First-principles data

wurtzite ZnO containing 33.3 at.% magnesium relative to total cations, zero stress, single Zn32Mg16O48 SQS, homogeneous polarization switching via the nonpolar h-BN-like phase by HSE06 on r²SCAN+rVV10 geometries -> computed band gap (at the transition state) 3.37 eV
polar orthorhombic (Pca21) ZrO2 with Ce on 12.5% of the cation sites, with the dopants filling adjacent cation planes in turn, normal to the polar phase's b axis, stress-free, Zr28Ce4O64 cell, uniform polarization reversal through the tetragonal structure by HSE06 on r²SCAN+rVV10 geometries -> computed band gap (at the transition state) 4.02 eV
GaN in the flat-layer P6_3/mmc-type hexagonal structure (planarity imposed), 16.7% of cation sites occupied by Sc, Ga40Sc8N48 SQS supercell, one configuration, coherent with wurtzite (0001) at +1% biaxial strain by HSE06 on r²SCAN+rVV10 geometries (remark: this method missed its lab check) -> computed band gap (counting any defect levels) 3.09 eV
wurtzite GaN with La on 16.7% of the cation sites, (0001) film at +3% biaxial strain, one quasi-random Ga40La8N48 cell, uniform polarization reversal through the layered hexagonal structure by HSE06 on r²SCAN+rVV10 geometries -> computed band gap (at the transition state) 2.31 eV
tetragonal (P42/nmc) Hf0.5Zr0.5O2 co-doped with 6.25 at.% La and 6.25 at.% Ta (cation basis), epitaxial constraint: polar phase (001), biaxial strain -2%, orientation of lowest energy for this phase, 1 SQS, Hf14Zr14La2Ta2O64 by HSE06 on r²SCAN+rVV10 geometries (remark: not checked against measurements) -> computed band gap (counting any defect levels) 5.45 eV
polar o-HfO2 co-doped on the cation sublattice with Y (6.25%) and Nb (6.25%), unstressed, one Hf28Y2Nb2O64 SQS, uniform polarization inversion, polar → tetragonal → reversed polar by HSE06 on r²SCAN+rVV10 geometries -> computed band gap (at the transition state) 4.83 eV
charge-compensated Y/Ce co-doped polar orthorhombic ZrO2 (Pca2_1) with Y on 12.5% and Ce on 6.25% of cation sites and vacancies on 3.12% of O sites, unstressed, one Zr26Y4Ce2O62 SQS, uniform polarization inversion, polar → tetragonal → reversed polar by HSE06 on r²SCAN+rVV10 geometries (remark: the polar phase is strongly distorted; includes an atom's hop to another site) -> computed band gap (at the transition state) 3.61 eV
Hf-doped wurtzite GaN with Hf on 12.5% of cation sites and charge-compensating vacancies on 4.17% of cation sites, 0 GPa, Ga40Hf6N48 quasirandom supercell, single configuration by HSE (remark: this method missed its lab check) -> computed band gap (counting any defect levels) 2.77 eV
polar orthorhombic (Pca21) Hf0.5Zr0.5O2 with Mg on 3.12% of the cation sites and compensating vacancies on 1.56% of the O sites, (001) film, εxx = εyy = -2%, single SQS cell (Zr16Hf15MgO63), lowest unconstrained switching pathway found, 32 f.u. switched by HSE06 on r²SCAN+rVV10 geometries -> computed band gap (at the transition state) 5.37 eV
tetragonal (P42/nmc) ZrO2 with La on 12.5% of the cation sites and compensating vacancies on 3.12% of the O sites, clamped to the polar phase's (001) plane at -2% biaxial strain, in its own lowest orientation, one quasi-random Zr28La4O62 cell by HSE06 on r²SCAN+rVV10 geometries (remark: not checked against measurements; the tetragonal cell is distorted, and is tetragonal only on average) -> computed band gap (counting any defect levels) 5.46 eV
tetragonal (P42/nmc) HfO2 with Lu on 18.8% of the cation sites and compensating vacancies on 4.69% of the O sites, stress-free, one quasi-random Hf26Lu6O61 cell by GGA-PBEsol (remark: not checked against measurements; the tetragonal cell is distorted, and is tetragonal only on average; nearer to cubic than to tetragonal) -> computed band gap (counting any defect levels) 4.07 eV
a 5-layer stack of H-MoTe2 in AbA BcB AbA BcB AbA stacking, sites lettered from the bottom, anions in capitals by r²SCAN+rVV10 (remark: not checked against measurements) -> computed band gap 1.00 eV
wurtzite AlN co-doped with Be (8.33% of cation sites) and Hf (8.33% of cation sites), 0 GPa, Al40Be4Hf4N48 quasirandom supercell, single configuration by GGA-PBEsol (remark: the same calculation in HSE06 missed its lab check) -> computed band gap (counting any defect levels) 2.80 eV
polar orthorhombic (Pca21) Hf0.5Zr0.5O2 with Gd on 6.25% of the cation sites and compensating vacancies on 1.56% of the O sites, clamped to the polar phase's (111) plane at +1% biaxial strain, in its own lowest orientation, one quasi-random Hf15Zr15Gd2O63 cell by HSE06 on r²SCAN+rVV10 geometries (remark: not checked against measurements; 4f levels left out) -> computed band gap (counting any defect levels) 4.89 eV
polar orthorhombic (Pca21) ZrO2 with Sc on 6.25% of the cation sites and compensating vacancies on 1.56% of the O sites, clamped to the polar phase's (001) plane at 0% biaxial strain, in its own lowest orientation, one quasi-random Zr30Sc2O63 cell by DFT-LDA (remark: not checked against measurements) -> computed band gap (counting any defect levels) 3.37 eV
Ti-site co-substituted α-PbO2-type TiO2 (1 Zn + 1 W, 8-f.u. cell), most stable configuration found, fully relaxed cell, C2 symmetry by HSE06 on r²SCAN+rVV10 geometries (remark: not checked against measurements; the α-PbO2-type cell's phonons weren't tested) -> computed band gap 3.89 eV
polar orthorhombic (Pca21) HfO2 with Mg on 3.12% of the cation sites and compensating vacancies on 1.56% of the O sites, (001) film, εxx = εyy = 0%, single SQS cell (Hf31MgO63), lowest unconstrained switching pathway found, 32 f.u. switched by HSE06 on r²SCAN+rVV10 geometries -> computed band gap (at the transition state) 5.67 eV
Ruddlesden-Popper form of Ba3Zr2O7, (001) film at +2% biaxial strain, space group Cmcm by HSE06 on r²SCAN+rVV10 geometries (remark: not checked against measurements) -> computed band gap 4.56 eV
(10-10)-plane 180° domain wall of wz-MgTe, (10-10) inversion domain boundary, IDB* structure, εxx = εyy = -3% with z ∥ c by r²SCAN+rVV10 (remark: not checked against measurements; small changes of the gap are unreliable) -> computed band gap (of a single domain, on the supercell's k-mesh) 3.09 eV, computed band gap (with the walls, on the supercell's k-mesh) 3.11 eV, valence band edge relative to a single domain's 0.01 eV, conduction band edge relative to a single domain's 0.03 eV
rock salt Al0.67Sc0.33N with Ge on 12.5% of the cation sites and compensating vacancies on 4.17% of the cation sites, stress-free, one quasi-random Al24Sc16Ge6N48 cell by r²SCAN (remark: the same calculation in HSE06 missed its lab check) -> computed band gap (counting any defect levels) 1.82 eV
charge-compensated Y/Gd co-doped polar orthorhombic Hf0.5Zr0.5O2 (Pca2_1) with Y on 3.12% and Gd on 3.12% of cation sites and vacancies on 1.56% of O sites, 0 GPa, Hf15Zr15YGdO63 quasirandom supercell, single configuration by HSE06 on r²SCAN+rVV10 geometries (remark: not checked against measurements; 4f levels left out) -> computed band gap (counting any defect levels) 4.86 eV
wurtzite AlN co-doped with B (12.5% of cation sites) and La (12.5% of cation sites), 0 GPa, Al36B6La6N48 quasirandom supercell, single configuration by HSE (remark: this method missed its lab check) -> computed band gap (counting any defect levels) 3.54 eV
tetragonal (P42/nmc) phase of Hf0.5Zr0.5O2 doped with Y on 6.25% of cation sites, with 1.56% of the O sites vacant for charge compensation, epitaxial constraint: polar phase (001), biaxial strain +3%, orientation of lowest energy for this phase, 1 SQS, Hf15Zr15Y2O63 by DFT-LDA (remark: not checked against measurements; the tetragonal cell is distorted, and is tetragonal only on average) -> computed band gap (counting any defect levels) 4.11 eV
polar orthorhombic (Pca21) HfO2 with Ce on 6.25% of the cation sites, (111) film at -3% biaxial strain, one quasi-random Hf30Ce2O64 cell by r²SCAN (remark: not checked against measurements) -> computed band gap (counting any defect levels) 2.47 eV
Ca-doped monoclinic ZrO2 (P21/c) with Ca on 6.25% of cation sites and charge-compensating vacancies on 3.12% of O sites, 0 GPa, Zr30Ca2O62 quasirandom supercell, single configuration by GGA-PBEsol (remark: not checked against measurements) -> computed band gap (counting any defect levels) 3.43 eV
zinc and silicon co-doped AlN, hexagonal BN-like polymorph with planarity enforced, 8.33% and 8.33% of cation sites respectively, Al40Zn4Si4N48 SQS supercell, one configuration, coherent with wurtzite (0001) at +3% biaxial strain by r²SCAN (remark: the same calculation in HSE06 missed its lab check) -> computed band gap (counting any defect levels) 3.69 eV
5-layer stack of WSe2 in AbA BcB CaC AcA CbC stacking, stacking listed bottom to top, anions in uppercase by HSE06 on r²SCAN+rVV10 geometries (remark: not checked against measurements) -> computed band gap 1.63 eV
rock-salt GaN doped with 25 at.% In (cation basis), 0 GPa, Ga36In12N48 quasirandom supercell, single configuration by HSE06 on r²SCAN+rVV10 geometries (remark: this method missed its lab check) -> computed band gap (counting any defect levels) 2.28 eV
polar orthorhombic (Pca21) ZrO2 with Mg on 3.12% of the cation sites and compensating vacancies on 1.56% of the O sites, (001) film, εxx = εyy = +2%, single SQS cell (Zr31MgO63), lowest unconstrained switching pathway found, 32 f.u. switched by HSE06 on r²SCAN+rVV10 geometries -> computed band gap (at the transition state) 5.18 eV
orthorhombic antipolar HfO2 (space group No. 61, Pbca) containing carbon on 6.25% of its cation sites, 0 GPa, Hf30C2O64 quasirandom supercell, single configuration by HSE06 on r²SCAN+rVV10 geometries (remark: not checked against measurements) -> computed band gap (counting any defect levels) 5.53 eV
polar orthorhombic (Pca21) Hf0.5Zr0.5O2 with Ce on 6.25% of the cation sites, clamped to the polar phase's (111) plane at +1% biaxial strain, in its own lowest orientation, one quasi-random Hf15Zr15Ce2O64 cell by HSE06 on r²SCAN+rVV10 geometries (remark: not checked against measurements) -> computed band gap (counting any defect levels) 3.94 eV
polar o-HfO2 co-doped on the cation sublattice with La (6.25%) and Ta (6.25%), film orientation (001), 0% biaxial strain, Hf28La2Ta2O64 simulation cell, one quasi-random structure by r²SCAN+rVV10 (remark: not checked against measurements) -> computed band gap (counting any defect levels) 4.16 eV